DFT results

compound	symmetry	method	remark	total magnetic moment per atom [μ_B/atom]
orthorhombic CrRhSn2	Amm2	r²SCAN	-	0.06
monoclinic SnMo2O6	P2_1/c	r2SCAN+U+rVV10	-	0.00
Ca3N2	R-3m	r²SCAN	-	0.00
monoclinic VNi3P3	C2/c	r2SCAN+rVV10	the magnetic order is undecided	0.10
rhombohedral La8Ti5Tc3O28	R-3m	r2SCAN+U	-	0.00
orthorhombic YSi2N3	Pba2	r²SCAN	-	0.00
tetragonal TiNi5Ge	I4/mmm	r²SCAN	-	0.00
monoclinic Ag3Al11O18	C2/m	r²SCAN	-	0.00
monoclinic niobium dioxide	C2/m	r²SCAN	-	0.00
orthorhombic LaYGa2O6	Pmn2_1	r2SCAN+rVV10	-	0.00
hexagonal TiC8	P6/mmm	r²SCAN	-	0.00
monoclinic BaAlSn3	P2/m	r²SCAN	-	0.00
triclinic YMoSbO7	P-1	r2SCAN+rVV10	-	0.00
tetragonal Ga2WN4	I-42d	r²SCAN	-	0.00
orthorhombic Co3RhSi2	Pmn2_1	r²SCAN	-	0.54
Bi2NiSiS6	I4/mcm	r2SCAN+rVV10	-	0.00